Within r2SCAN+rVV10, Mo(110)-(2×1)-O (0.5 ML, threefold hollow sites) after adsorption of 21.5 F atoms/nm² (1.12 nm² cell) (remark: a rebuilt layer, which a real surface needn't reach; from a provisional projection) is found to have a mean ICOHP for F-Mo pairs where the added F binds to 2 Mo of -3.24 eV and a mean BO(F–Mo) by ICOBI, added F bonded to 2 Mo of 0.37. Within r2SCAN+rVV10, monolayer MoS2, after replacing 5.7 S per nm² by F (1.40 nm² cell) (remark: a rebuilt layer, which a real surface needn't reach; from a provisional projection) is found to have a mean ICOHP for F-Mo pairs where the added F binds to 3 Mo of -1.94 eV and a mean BO(F–Mo) by ICOBI, added F bonded to 3 Mo of 0.21.